Calculations on CH₃* dissociating to CH₂* + H* on Al/Cu-terminated η2-CuAl(001) (b < c < a) with harmonic transition-state theory on rev-vdW-DF2 (remark: this method missed its lab check on barriers) yield a log10(kf/s⁻¹) at 200 °C of -4.9, a log10(kf/s⁻¹) at 300 °C of -2.0, a log10(kf/s⁻¹) at 400 °C of 0.1 and a log10 of the backward rate constant in site⁻¹ s⁻¹ at 300 °C and unit coverages of 2.1.
With harmonic transition-state theory on rev-vdW-DF2, we obtain for the dissociation of adsorbed CH₃OH to adsorbed CH₂OH and H on Sc/Si-terminated ScSi(010) (unit cell with c < a < b) (remark: this method missed its lab check on barriers) a log10(kf/s⁻¹) at 200 °C of 1.6, a log10(kf/s⁻¹) at 300 °C of 3.4, a log10(kf/s⁻¹) at 400 °C of 4.6, a log10 of the backward rate constant in site⁻¹ s⁻¹ at 300 °C and unit coverages of 2.3 and a log10 of the probability of reaction per surface impingement from the gas at 300 °C of -4.6.
Calculations on dissolved Co in RhSi (space group Pnma) (chemical potentials bounded by the elemental phases or spontaneous vacancy formation, competing compounds not considered) with DFT-r2SCAN (remark: not checked against measurements) yield an equilibrium activation energy for diffusion by the interstitial mechanism, relative to its most stable site (Rh-rich limit) of 2.28 eV and an equilibrium activation energy for diffusion by the interstitial mechanism, relative to its most stable site (Si-rich limit) of 3.97 eV.
Calculations on a single Cr adatom on θ-TaN(0001), with a full layer of NH in the places of the next N with rev-vdW-DF2 (remark: an idealized termination) yield a minimum adatom–N distance in the ground-state adsorption geometry of 1.88 Å, a height h at the preferred adsorption site, above the top atom of the clean surface of -0.09 Å, a net Bader charge at the lowest-energy adsorption site of 1.02 e and a Hirshfeld spin moment (absolute value) of the adsorbed atom at its global-minimum adsorption site of 2.72 μ_B.
Calculations on the band of the O-H stretch of OH bonded to Al (one mode per cell) at the reacting site after the step O-H* + MoO2Cl2 → O-MoO2Cl* + HCl on AlN(10-10) with 1 ML OH atop surface Al and 1 ML H atop surface N (one per site) (0.9 nm² supercell) with rev-vdW-DF2 (remark: not checked against measurements; the product may have lower forms) yield an infrared band strength per cell for out-of-plane polarisation of 18 km/mol.
With r²SCAN+rVV10, we obtain for the band of the O-H stretch of hydrogen-bonded OH bonded to Si (one mode per cell) at the reacting site after the step Hf-O-H* + Hf(NMe2)4 → Hf-O-Hf(NMe2)3* + HNMe2 (earlier: HfCl4 binds at O-H and loses Cl as HCl, then H2O replaces the grafted group's Cl with OH, releasing HCl (three times)) on OH-terminated α-cristobalite SiO₂(101) with 4.9 single Si-OH groups per nm² (1.6 nm² supercell) (remark: not checked against measurements; the product may have lower forms) an infrared band strength per cell for out-of-plane polarisation of 1200 km/mol.
Calculations on Al on Mg's site next to N on O's site in MgO (space group Fm-3m) (charge 0, atom: Al with 1 N at 1.90 Å and 5 O at 2.02 to 2.06 Å, part of the defect) with DFT-r2SCAN yield a ground-state Bader charge of Al of 2.48 e.
Calculations on the Si-N cleavage reaction in the SiN_x wet etch by aqueous H₃PO₄ (model cluster SiF₃-NHSiF₃) (explicit solvation by 3 further H2O, 1 mol dm⁻³ etchant, by an associative mechanism) with ωB97M-V/SMD//B3LYP-D4 (remark: this method missed its lab check) yield a ΔE_elec of the reactant complex vs. separated reactants of -40.0 kJ/mol, an E_elec rel. to isolated reactants (TS1, Si-O formation, 2 × H transfer) of -29.6 kJ/mol, a ΔE_elec of the first intermediate (adduct) vs. separated reactants of -87.3 kJ/mol, an electronic energy change from the separated reactants to the second transition state, in which a new Si–O bond is formed of -49.3 kJ/mol, an electronic energy of the addition intermediate Int2 relative to the separated-reactant asymptote of -71.2 kJ/mol and a third-step (H transfer) transition-state electronic energy relative to the reactants at infinite separation of -47.0 kJ/mol.
With r²SCAN on HSE06 geometries, we obtain for a S-for-N substitution complexed with a Fe-for-Ga substitution in wurtzite GaN (charge state +1, total spin 5/2, approximate point group C3v) a net spin magnetization summed over all Fe sites of 3.92 electrons, a net spin magnetization summed over all Ga sites of 0.13 electrons, a net spin magnetization summed over all N sites of 0.81 electrons and a net spin magnetization summed over all S sites of 0.14 electrons.
Calculations on the aqueous cleavage of the Ge-Se bond of GeH2(OH)-SeGeH3 (a cluster model of GeSe) by HCl (3 further explicit waters, etchant at 1 mol/L, its parts already together, associative path) with r²SCAN-D4/SMD//B3LYP-D4 (remark: this method missed its lab check; the change with temperature is unreliable) yield a per-bond log10 TST rate (rate in s⁻¹) for 1 M preassociated etchant at T = 80 °C of 2.7.
With DFT-r2SCAN, we obtain for a Ga atom (bonded to 4 O; 3.27 Å from the defect) at interstitial H (charge -1; as a hydroxyl; nearest metals Zn at 2.5 Å, Zn at 2.6 Å, Zn at 3.0 Å, Ga at 3.0 Å and Zn at 3.2 Å) in amorphous gallium zinc oxide with an atomic Ga:Zn ratio of 1:1 (remark: such values missed their lab check; a learned potential made the glass; metals trap two of the electrons) a gallium-71 quadrupolar coupling C_Q of 26.5 MHz and an EFG tensor asymmetry of 0.26.
With ωB97M-V/SMD//B3LYP-D4, we obtain for aqueous-phase HF₂⁻-induced Zn–O cleavage of Zn(OH)(H₂O)₂–OZn(OH)(H₂O)₂ (a cluster representing an oxide of In, Ga, Zn or Sn, such as IGZO or ITO) (3 additional explicit H₂O, etchant at 1 mol L⁻¹, path starting with binding of the new group at the metal center) (remark: this method missed its lab check; the metal has fewer neighbors than in many solids, so may react far more easily than its film; the metal may hold too few waters; ωB97M-V's barriers on metals are below measured ones; forms with a further bridge, which can be much lower, were left out) a ΔG‡(25 °C, largest rise from reactants or any earlier minimum) of 40.3 kJ/mol and a log10 k (Eyring, per bond, k in s⁻¹, 25 °C, 1 M etchant) of 5.7.
Calculations on Sr on Hf's site next to W on Hf's site in monoclinic HfO2 (space group P21/c) (charge +1, spin 1/2, about C1 symmetry, nucleus: Hf with 7 O at 2.02 to 2.24 Å, 3.08 Å from the atom with the most spin) with PBEsol on HSE06 geometries (remark: this charge is never the stable one; the isotropic part lacks core polarization) yield a ¹⁷⁷Hf Fermi contact hyperfine interaction of -7.36 MHz and a ¹⁷⁷Hf anisotropic hyperfine parameter b (A∥ = a + 2b) of -0.32 MHz.
Calculations on an ordered monolayer of the alcohol C4H10O (R-OH → RO* + H*, R = butyl, H* on a surface anion) on bare (110)-oriented RuO₂ surface (2.55 molecules per square nanometre, with 1 in the computational cell) with BEEF-vdW on rev-vdW-DF2 geometries (remark: not checked against measurements; r2SCAN+rVV10's magnetism here may be an artefact; without spin, though the layer may be magnetic) yield an average reaction energy per adsorbate (uncoated surface and gas as reference, negative = favourable) of -1.62 eV.
With harmonic transition-state theory on r²SCAN+rVV10//rev-vdW-DF2, we obtain for the elementary step Ru(dmpd)2* → Ru(CH₃C(CH₂)CHC(CH₂)CH₂)(dmpd)* + H* on NH-precovered Ru(10-15) (5.9 NH/nm²) (1.69 nm² cell, dmpd: 2,4-dimethylpentadienyl) (remark: the same calculation in rev-vdW-DF2 missed its lab check on clean surfaces' barriers; the layer rearranges into a higher form than its reference, and a lower one may exist; the search may have missed a lower arrangement of the layer; may be too fast, as any rise to the separated fragments isn't counted) a log10(kf/s⁻¹) at 200 °C of 8.9, a log10(kf/s⁻¹) at 300 °C of 9.6, a log10(kf/s⁻¹) at 400 °C of 10.1 and a log10(reaction probability per collision from the gas) at 300 °C, site blocking by the layer ignored of 0.0.
Calculations on an interstitial O₂ molecule in amorphous In-Ga-Zn oxide (In:Ga:Zn = 2:1:1) (charge 0, as a triplet O2 molecule, with O bonded to In at 2.56 Å, and O bonded to no metal) with DFT-r2SCAN (remark: a learned potential made the glass) yield an O–O bond length of 1.230 Å, a highest harmonic vibrational frequency of the defect atoms (host fixed) of 1377 cm-1 and a mean Bader charge on those oxygen atoms of -0.12 e.
Calculations on the gas-phase protolysis MoO2(acac)2 + HCOOH → MoO2(HCOO)(acac) + Hacac (Hacac: acetylacetone (enol), acac: acetylacetonate) with ωB97X-D3(BJ) yield a Mo–O bond distance (reacting bond, first reactant) of 2.00 Å, a first-reactant Mayer bond order for the Mo–O bond that undergoes reaction of 0.95, a Hirshfeld partial charge on the Mo atom of the first reactant of 0.93 e, a R_H–O (reacting bond in reactant 2) of 0.97 Å and a MBO of the reacting H–O bond in reactant 2 of 0.95.
Calculations on the Co interstitial complexed with Zn at a substitutional site in diamond cubic Si (total spin moment of 1 μB in the 0 charge state and 2 μB in the -1 charge state) with HISS (remark: the spin is unsure; such values missed their lab check) yield a PL FWHM (0 K, electron capture, initial charge 0) of 0.15 eV and an emission FWHM at 0 K for hole capture in charge state -1 of 0.13 eV.
With ωB97M-V/SMD//B3LYP-D4, we obtain for the second transition state of water-phase Si-N scission in the silicon nitride model SiF₃-N(SiH₃)₂ by F⁻ (1 further explicit water, etchant at 1 mol/L, associative path; at this point: Si-O forms) a Wiberg bond index of the Si–N bond to the leaving group of 0.67, a net atomic charge of the silicon centre from intrinsic atomic orbitals of 1.97 e, a partial charge on the leaving nitrogen from intrinsic atomic orbital analysis of -1.34 e and a WBI of the forming Si–O bond of 0.10.
With harmonic transition-state theory on optB88-vdW//rev-vdW-DF2, we obtain for the dissociation of adsorbed N₂H₄ into 2 adsorbed NH₂ on Mo(321) with 2.7 preadsorbed CH₂CHCH₂ per nm² (1.11 nm² surface supercell) (remark: the same calculation in rev-vdW-DF2 missed its lab check on clean surfaces' barriers; the layer rearranges into a higher form than its reference, and a lower one may exist) a log10(kf/s⁻¹) at 200 °C of 13.0, a log10(kf/s⁻¹) at 300 °C of 13.1 and a log10(kf/s⁻¹) at 400 °C of 13.1.
With ωB97M-V/C-PCM//B3LYP-D4, we obtain for hydrolytic Si–N scission mediated by aqueous H₃PO₄ in a Si(NH₂)₃-NHSiH₃ cluster representing silicon nitride (explicit solvation by 3 further H2O, 1 mol dm⁻³ etchant, by an associative mechanism) (remark: this method missed its lab check; probably overstates the barrier, as another protonated group would leave first; a lower path may exist; ωB97M-V's Si-N barriers are far below those from measured etch rates) a ΔG‡(25 °C, largest rise from reactants or any earlier minimum) of 38.3 kJ/mol and a log10 k (Eyring, per bond, k in s⁻¹, 25 °C, 1 M etchant) of 6.1.
Calculations on the reaction Ir(C2H4)2(acac)* → Ir(C2H4)(acac)* + C2H4* on Ir(211) precovered with 1.6 acac per nm² (1.82 nm² cell, acac: acetylacetonate) with RPBE//rev-vdW-DF2 (remark: the layer has a lower arrangement that the search missed; the barrier may be too high, as the path starts above the reactants' lowest state; the layer rearranges into a higher form than its reference, and a lower one may exist; the search may have missed a lower arrangement of the layer; DFT didn't follow the whole path; the clean surface's value is doubtful) yield a TS energy shift, covered minus clean surface, gas-referenced of 1.28 eV.
Calculations on out-diffusion of nitrogen at the (100) face of rhodium (weakest-bound N_ads of 6 per cell (10.4 atoms nm⁻²), starting 2.15–4.3 Å below the surface and ending in the first 2.15 Å below it, both at minimum-energy sites, coadsorbates staying on the surface) with r²SCAN+rVV10 on rescaled rev-vdW-DF2 geometries (remark: not checked against measurements; a whole plane shifted sideways, so it may depend on the slab's size) yield an overall ΔE‡ (no ZPE correction) of 0.71 eV.
Calculations on gaseous NiCp(NO) with ωB97X-D3(BJ) (remark: spin-contaminated) yield a molecular dipole moment of 1.14 D.